Computed values

Calculations on a Tl substitutional on In (2-fold site) in In3Ir (P4_2/mnm) (site fraction 1/24) with DFT (LDA) yield a density of states within about 0.4 eV of the Fermi level of 0.339 states/eV per atom.
With DFT-HSE06, we obtain for a Cd substitutional on Ga (next to 2 As, 1 P and 1 Sb) in Ga6PAs3Sb2 (C2) (site fraction 1/24) (remark: doubtful) a substitution energy of 1.22 eV.
Calculations on Bi2HgCaBa (Cmc2_1) with SevenNet-l3i5 (machine-learned potential) yield a volume of 35.6 Å³ per atom.
With r2SCAN+D3(BJ), we obtain for GaIn2Bi2SbSe9 (Cm) a volume of 26.5 Å³ per atom.
With TM, we obtain for HfSc3Ge4Sb4 (I4mm) (remark: doubtful: it includes the strain energy of another functional's geometry) an energy of formation of -0.61 eV per atom.
Calculations on ordered Ba0.5Ca1.5LaN2 (Pm) with vdW-DF-cx (remark: doubtful: it includes the strain energy of another functional's geometry) yield an energy of mixing from Ca2LaN2 and Ba2LaN2 in the R-3m structure of 8.986 meV/atom.
With DFT-HSE06, we obtain for AlPtCoTi (I-4m2) a computed band gap of 0.00 eV.
Calculations on In2AgAsSe2(100) surface (I-4m2) (thickness t = 8.5 Å) with DFT-r2SCAN yield an electron affinity of 4.66 eV.